| Crystal | System | Method | Remark | Result |
|---|---|---|---|---|
| aqueous cleavage of the Si-O bond of Si(OH)3-OGe(OH)3 (a cluster model of SiGe's oxide) by water (helped by H3PO4) | 3 additional explicit water molecules, 1 M etchant, associative pathway, not the lowest path found | r2SCAN-D4/SMD//B3LYP-D4 | this method missed its lab check | Gibbs energy of activation at 25 °C taken as the largest increase from the reactants or any preceding minimum 66.0 kJ/mol |
| the aqueous cleavage of the Si-Si bond of SiH2(OH)-SiH2PH2 (a cluster model of phosphorus-doped silicon) by OH⁻ | 3 further explicit waters, etchant at 1 mol/L, associative path | PBE0-D3(BJ)/SMD//B3LYP-D4 | this method missed its lab check | Gibbs energy of activation at 25 °C taken as the largest increase from the reactants or any preceding minimum 57.7 kJ/mol; log10 of the reaction rate per bond in 1/s from the Eyring equation at 25 °C with 1 M etchant 2.7 |
| hydrolytic cleavage of the silicon–oxygen bond of the SiO2 model compound SiF3-OSiH3 facilitated by aqueous NH3 | 3 additional explicit H₂O, etchant at 1 mol L⁻¹, associative reaction path | LC-ωPBE-D3(BJ)/SMD//B3LYP-D4 | this method missed its lab check | Gibbs energy of activation at 25 °C taken as the largest increase from the reactants or any preceding minimum 53.2 kJ/mol; log10 of the reaction rate per bond in 1/s from the Eyring equation at 25 °C with 1 M etchant 3.5 |
| the aqueous cleavage of the Si-O bond of SiH(OSiH3)2-OSiH3 (a cluster model of hydrogen silsesquioxane) by HF | 3 further explicit waters, etchant at 1 mol/L, associative path | LC-ωPBE-D3(BJ)/SMD//B3LYP-D4 | this method missed its lab check | Gibbs energy of activation at 25 °C taken as the largest increase from the reactants or any preceding minimum 61.9 kJ/mol; log10 of the reaction rate per bond in 1/s from the Eyring equation at 25 °C with 1 M etchant 1.9 |
| wet-etch step in which aqueous HCl breaks the Al-N bond of [Al(OH)3-NH2]⁻ (model cluster for AlN at high pH) | route starting with metal binding of the new group, in 1 M pre-associated etchant with 3 extra explicit solvent waters | PBE0-D3(BJ)/SMD//B3LYP-D4 | this method missed its lab check; the metal has fewer neighbors than in many solids, so may react far more easily than its film; the metal may hold too few waters; ωB97M-V's barriers on metals are below measured ones | Gibbs energy of activation at 25 °C taken as the largest increase from the reactants or any preceding minimum 45.3 kJ/mol; base-10 logarithm of the per-bond Eyring rate in s⁻¹ at 25 °C and a pre-associated etchant concentration of 1 mol L⁻¹ 4.9 |
| the aqueous cleavage of the Si-O bond of Si(OH)2F-OSiH3 (a cluster model of SiO2) by HF with HCl | 3 further explicit waters, etchant at 1 mol/L, its parts already together, associative path | ωB97M-V/C-PCM//B3LYP-D4 | this method missed its lab check | Gibbs energy of activation at 25 °C taken as the largest increase from the reactants or any preceding minimum 51.3 kJ/mol; base-10 logarithm of the per-bond Eyring rate in s⁻¹ at 25 °C and a pre-associated etchant concentration of 1 mol L⁻¹ 3.8 |
| aqueous oxidation of the Si-Sb bond of SiH2(OH)-SbH2 (a cluster model of antimony-doped silicon) by H2O2 | 1 M etchant plus 3 more explicit water molecules, one-step oxidation channel, not the lowest channel identified | ωB97M-V/C-PCM//B3LYP-D4 | this method missed its lab check | Gibbs energy of activation at 25 °C taken as the largest increase from the reactants or any preceding minimum 103.0 kJ/mol |
| aqueous cleavage of the In-O bond of In(OH)2(H2O)-OGa(OH)2(H2O) (a cluster model of an oxide of In, Ga, Zn or Sn, such as IGZO or ITO) by HF2⁻ | extra explicit waters: 3, etchant: 1 M, path: new group binds to the metal first | PBE0-D3(BJ)/SMD//B3LYP-D4 | this method missed its lab check; the metal has fewer neighbors than in many solids, so may react far more easily than its film; the metal may hold too few waters; ωB97M-V's barriers on metals are below measured ones; forms with a further bridge, which can be much lower, were left out | Gibbs energy of activation at 25 °C taken as the largest increase from the reactants or any preceding minimum 36.7 kJ/mol; log10 of the reaction rate per bond in 1/s from the Eyring equation at 25 °C with 1 M etchant 6.4 |